Calculated properties

1. nickel monosilicide [Pnma, No. 62], Al–O complex, with Al substituting for Si and O sitting off-center in the Ni vacancy,, MnP-type host, 96 lattice sites per supercell, solutes separated by 1.85 Å and their sites by 2.31 Å, no host atom adjacent to both, O next to 2 Si atoms: PBEsol on rescaled r2SCAN geometries (remark: not checked against measurements; may include binding to the vacancy beside O) binding energy E_b (positive values indicate an attractive interaction) 0.589 eV
2. one Na atom on free-standing monolayer 1H-WS2 with one S vacancy in the upper face: r2SCAN+rVV10 (remark: this method missed its lab check) E_ads at the most favorable site, referenced to the isolated atom, positive for binding 2.19 eV, energy at the penetration transition state, referenced to the free atom 6.44 eV, energy change on moving one Na atom from the bulk to its most stable site -1.06 eV, transition-state energy of through-layer migration, bulk sodium as reference 7.58 eV, energy of the lowest-energy site referenced to the adatom on the pristine sheet -1.15 eV, energy at the top of the pass-through path measured from the adatom state on the pristine monolayer 7.49 eV
3. single platinum atom on free-standing graphene with a C monovacancy under a 6% biaxial tensile strain: r2SCAN+rVV10 (remark: this method missed its lab check) E_ads at the most favorable site, referenced to the isolated atom, positive for binding 8.71 eV, energy at the penetration transition state, referenced to the free atom -7.78 eV, energy change on moving one Pt atom from the bulk to its most stable site -2.60 eV, transition-state energy of through-layer migration, bulk platinum as reference -1.67 eV, energy of the lowest-energy site referenced to the adatom on the pristine sheet -6.44 eV, energy at the top of the pass-through path measured from the adatom state on the pristine monolayer -5.50 eV
4. one Mg atom on free-standing monolayer 1H-NbS2 with two S vacancies, one in each face and as close as they can be: RPBE on rev-vdW-DF2 geometries (remark: the same calculation in r2SCAN+rVV10 missed its lab check) E_ads at the most favorable site, referenced to the isolated atom, positive for binding 2.19 eV, energy at the penetration transition state, referenced to the free atom -0.41 eV, energy of the lowest-energy site referenced to the adatom on the pristine sheet 0.24 eV, energy at the top of the pass-through path measured from the adatom state on the pristine monolayer 2.02 eV
5. Pd single atom + V_S(top) + V_S(bottom), nearest pair, in free-standing 1T-TiS2 monolayer: RPBE on r2SCAN+rVV10 geometries (remark: the same calculation in r2SCAN+rVV10 missed its lab check; includes a lasting relaxation of the sheet; the empty opening is metastable) E_ads at the most favorable site, referenced to the isolated atom, positive for binding 2.85 eV, energy at the penetration transition state, referenced to the free atom -2.30 eV, energy of the lowest-energy site referenced to the adatom on the pristine sheet -0.34 eV, energy at the top of the pass-through path measured from the adatom state on the pristine monolayer 0.21 eV
6. one Ti atom on free-standing monolayer 1H-WS2 with O in place of one S of the upper face: rev-vdW-DF2 on r2SCAN+rVV10 geometries (remark: the same calculation in r2SCAN+rVV10 missed its lab check) E_ads at the most favorable site, referenced to the isolated atom, positive for binding 3.12 eV, energy at the penetration transition state, referenced to the free atom 0.17 eV, energy of the lowest-energy site referenced to the adatom on the pristine sheet -0.95 eV, energy at the top of the pass-through path measured from the adatom state on the pristine monolayer 2.34 eV
7. single Sn atom on freestanding pristine monolayer GaSe: r2SCAN+rVV10 (remark: this method missed its lab check) E_ads at the most favorable site, referenced to the isolated atom, positive for binding 0.84 eV, energy change on moving one Sn atom from the bulk to its most stable site 2.55 eV
8. one Ir atom on free-standing pristine monolayer GaS: RPBE on r2SCAN+rVV10 geometries (remark: the same calculation in r2SCAN+rVV10 missed its lab check) E_ads at the most favorable site, referenced to the isolated atom, positive for binding 4.89 eV, energy at the penetration transition state, referenced to the free atom -2.10 eV
9. one bismuth atom on an unsupported 1H-MoS2 monolayer with two neighbouring columns of sulfur removed: RPBE on r2SCAN+rVV10 geometries (remark: the same calculation in r2SCAN+rVV10 missed its lab check) E_ads at the most favorable site, referenced to the isolated atom, positive for binding 2.15 eV, energy at the penetration transition state, referenced to the free atom 1.90 eV, energy of the lowest-energy site referenced to the adatom on the pristine sheet -2.20 eV, energy at the top of the pass-through path measured from the adatom state on the pristine monolayer 1.85 eV
10. isolated Ir atom on a suspended pristine 1H-MoSe2 monolayer: RPBE on r2SCAN+rVV10 geometries (remark: the same calculation in r2SCAN+rVV10 missed its lab check) E_ads at the most favorable site, referenced to the isolated atom, positive for binding 1.99 eV, energy at the penetration transition state, referenced to the free atom -0.71 eV
11. copper [Fm-3m, No. 225], Rh_Cu + C_i defect complex, 108-atom host supercell: r2SCAN (remark: not checked against measurements) maximum binding energy among the configurations examined (attraction positive) 0.514 eV
12. Mo adatom on free-standing 1H-WS2 monolayer with a WS_3 vacancy cut from the upper face, one W removed with three of its S neighbours: rev-vdW-DF2 on r2SCAN+rVV10 geometries (remark: the same calculation in r2SCAN+rVV10 missed its lab check) E_ads at the most favorable site, referenced to the isolated atom, positive for binding 8.17 eV, energy of the lowest-energy site referenced to the adatom on the pristine sheet -7.19 eV
13. Sb single atom + V_Se(top) in free-standing 1H-WSe2 monolayer: r2SCAN+rVV10 (remark: this method missed its lab check) E_ads at the most favorable site, referenced to the isolated atom, positive for binding 3.30 eV, energy at the penetration transition state, referenced to the free atom 3.01 eV, energy change on moving one Sb atom from the bulk to its most stable site -0.51 eV, transition-state energy of through-layer migration, bulk antimony as reference 5.80 eV, energy of the lowest-energy site referenced to the adatom on the pristine sheet -3.05 eV, energy at the top of the pass-through path measured from the adatom state on the pristine monolayer 3.26 eV
14. Al adatom on freestanding O-doped divacancy graphene with 4 O atoms substituted at the vacancy edge: r2SCAN+rVV10 (remark: this method missed its lab check) E_ads at the most favorable site, referenced to the isolated atom, positive for binding 1.93 eV, energy at the penetration transition state, referenced to the free atom -0.32 eV, energy change on moving one Al atom from the bulk to its most stable site 1.80 eV, transition-state energy of through-layer migration, bulk aluminum as reference 3.41 eV, energy of the lowest-energy site referenced to the adatom on the pristine sheet -0.86 eV, energy at the top of the pass-through path measured from the adatom state on the pristine monolayer 0.75 eV
15. one Re atom on free-standing monolayer 1H-MoS2 with two neighbouring empty S columns: HSE06+rVV10 on r2SCAN+rVV10 geometries (remark: the same calculation in r2SCAN+rVV10 missed its lab check; a second code binds it more weakly) E_ads at the most favorable site, referenced to the isolated atom, positive for binding 5.89 eV, energy at the penetration transition state, referenced to the free atom -4.01 eV
16. Mo/1H-MoS2 free-standing monolayer with two adjacent top-face S monovacancies (one Mo atom): rev-vdW-DF2 on r2SCAN+rVV10 geometries (remark: the same calculation in r2SCAN+rVV10 missed its lab check) E_ads at the most favorable site, referenced to the isolated atom, positive for binding 4.82 eV, energy at the penetration transition state, referenced to the free atom -2.08 eV, energy of the lowest-energy site referenced to the adatom on the pristine sheet -3.11 eV, energy at the top of the pass-through path measured from the adatom state on the pristine monolayer -0.37 eV
17. single K adatom on freestanding single-layer h-BN with an N-centred tetravacancy (central N and its three neighbours removed): RPBE on r2SCAN+rVV10 geometries (remark: the same calculation in r2SCAN+rVV10 missed its lab check) E_ads at the most favorable site, referenced to the isolated atom, positive for binding 2.79 eV, energy at the penetration transition state, referenced to the free atom -2.08 eV, energy of the lowest-energy site referenced to the adatom on the pristine sheet -2.86 eV, energy at the top of the pass-through path measured from the adatom state on the pristine monolayer -2.16 eV
18. Zr single atom + V_S(top) + V_S(bottom), nearest pair, in free-standing 1T-HfS2 monolayer: RPBE on r2SCAN+rVV10 geometries (remark: the same calculation in r2SCAN+rVV10 missed its lab check; includes a lasting relaxation of the sheet; a site away from the opening is lower) E_ads at the most favorable site, referenced to the isolated atom, positive for binding 5.13 eV, energy of the lowest-energy site referenced to the adatom on the pristine sheet -0.51 eV
19. one Nb atom on free-standing monolayer 1H-WSe2 with one W vacancy: HSE06+rVV10 on r2SCAN+rVV10 geometries (remark: the same calculation in r2SCAN+rVV10 missed its lab check) E_ads at the most favorable site, referenced to the isolated atom, positive for binding 13.90 eV, energy at the penetration transition state, referenced to the free atom -5.61 eV, energy of the lowest-energy site referenced to the adatom on the pristine sheet -12.14 eV, energy at the top of the pass-through path measured from the adatom state on the pristine monolayer -3.84 eV
20. one Fe atom on free-standing pristine monolayer InSe: r2SCAN+rVV10 (remark: this method missed its lab check) E_ads at the most favorable site, referenced to the isolated atom, positive for binding 2.61 eV, energy change on moving one Fe atom from the bulk to its most stable site 2.27 eV
21. one Cu atom on free-standing monolayer 1H-MoS2 with a 21.8° tilt boundary of pentagons and heptagons, with S-S bonds: RPBE on r2SCAN+rVV10 geometries (remark: the same calculation in r2SCAN+rVV10 missed its lab check) E_ads at the most favorable site, referenced to the isolated atom, positive for binding 2.34 eV, energy at the penetration transition state, referenced to the free atom -2.02 eV, energy of the lowest-energy site referenced to the adatom on the pristine sheet -1.56 eV, energy at the top of the pass-through path measured from the adatom state on the pristine monolayer -1.24 eV
22. Hf single atom + V_S(top) in free-standing 1H-WS2 monolayer: r2SCAN+rVV10 (remark: this method missed its lab check) E_ads at the most favorable site, referenced to the isolated atom, positive for binding 6.40 eV, energy at the penetration transition state, referenced to the free atom -0.02 eV, energy change on moving one Hf atom from the bulk to its most stable site 0.28 eV, transition-state energy of through-layer migration, bulk hafnium as reference 6.67 eV, energy of the lowest-energy site referenced to the adatom on the pristine sheet -4.24 eV, energy at the top of the pass-through path measured from the adatom state on the pristine monolayer 2.15 eV
23. one Li atom on free-standing monolayer 1H-MoSe2 with one Mo vacancy: r2SCAN+rVV10 (remark: this method missed its lab check) E_ads at the most favorable site, referenced to the isolated atom, positive for binding 4.02 eV, energy change on moving one Li atom from the bulk to its most stable site -2.40 eV, energy of the lowest-energy site referenced to the adatom on the pristine sheet -2.42 eV
24. single Na atom on free-standing monolayer 1H-MoSe2 with one Se of the top layer substituted by O: HSE06+rVV10 on r2SCAN+rVV10 geometries (remark: the same calculation in r2SCAN+rVV10 missed its lab check) E_ads at the most favorable site, referenced to the isolated atom, positive for binding 1.68 eV, energy at the penetration transition state, referenced to the free atom 3.46 eV, energy of the lowest-energy site referenced to the adatom on the pristine sheet -0.52 eV, energy at the top of the pass-through path measured from the adatom state on the pristine monolayer 4.62 eV
25. one Ir atom on free-standing monolayer 1H-MoS2 with O in place of one S of the upper face: HSE06+rVV10 on r2SCAN+rVV10 geometries (remark: the same calculation in r2SCAN+rVV10 missed its lab check; a lower state that displaces an atom of the sheet isn't counted) E_ads at the most favorable site, referenced to the isolated atom, positive for binding 3.02 eV, energy of the lowest-energy site referenced to the adatom on the pristine sheet 0.01 eV
26. Ta single atom on defective free-standing 1H-WS2 monolayer with a seven-atom vacancy (1 W + its 6 S neighbours): RPBE on r2SCAN+rVV10 geometries (remark: the same calculation in r2SCAN+rVV10 missed its lab check; includes a lasting relaxation of the sheet; the empty opening is metastable) E_ads at the most favorable site, referenced to the isolated atom, positive for binding 9.37 eV, energy at the penetration transition state, referenced to the free atom -8.94 eV, energy of the lowest-energy site referenced to the adatom on the pristine sheet -7.83 eV, energy at the top of the pass-through path measured from the adatom state on the pristine monolayer -7.40 eV
27. one Mn atom on free-standing monolayer h-BN with a six-atom hole (one ring) whose 6 rim atoms each carry one H: HSE06+rVV10 on r2SCAN+rVV10 geometries (remark: the same calculation in r2SCAN+rVV10 missed its lab check) E_ads at the most favorable site, referenced to the isolated atom, positive for binding 0.19 eV, energy at the penetration transition state, referenced to the free atom 1.68 eV, energy of the lowest-energy site referenced to the adatom on the pristine sheet -0.01 eV, energy at the top of the pass-through path measured from the adatom state on the pristine monolayer 1.86 eV
28. atomic Si (one atom) on free-standing graphene with a single-ring hexavacancy lined by 6 N atoms in place of its rim carbons: r2SCAN+rVV10 (remark: barely checked against measurements) adsorption energy E_ads at the most favourable site (referenced to the free atom, positive means bound) 5.08 eV
29. aluminum [Fm-3m, No. 225], interstitial oxygen atom paired with a substitutional phosphorus atom on the aluminum site, 108-site cell, 2.70 Å separation, no common host neighbours, O with 3 Al neighbours: PBEsol on rescaled r2SCAN geometries (remark: not checked against measurements; takes r2SCAN's k-mesh correction, which is too large for this functional) binding energy E_b (positive values indicate an attractive interaction) -0.288 eV
30. one Nb atom on a suspended graphene membrane with a four-atom pore made by removing one C and the three atoms bonded to it: rev-vdW-DF2 on r2SCAN+rVV10 geometries (remark: the same calculation in r2SCAN+rVV10 missed its lab check) E_ads at the most favorable site, referenced to the isolated atom, positive for binding 6.23 eV, energy of the lowest-energy site referenced to the adatom on the pristine sheet -4.76 eV
31. Co single atom + V_Se(top) + V_Se(bottom), nearest pair, in free-standing 1T-HfSe2 monolayer: rev-vdW-DF2 on r2SCAN+rVV10 geometries (remark: the same calculation in r2SCAN+rVV10 missed its lab check; may not be converged; the empty opening is metastable) E_ads at the most favorable site, referenced to the isolated atom, positive for binding 5.25 eV, energy at the penetration transition state, referenced to the free atom -3.96 eV, energy of the lowest-energy site referenced to the adatom on the pristine sheet -1.62 eV, energy at the top of the pass-through path measured from the adatom state on the pristine monolayer -0.33 eV
32. single Na atom on freestanding pristine monolayer 1T-PtSe2: rev-vdW-DF2 on r2SCAN+rVV10 geometries (remark: the same calculation in r2SCAN+rVV10 missed its lab check) E_ads at the most favorable site, referenced to the isolated atom, positive for binding 1.49 eV, energy at the penetration transition state, referenced to the free atom 2.29 eV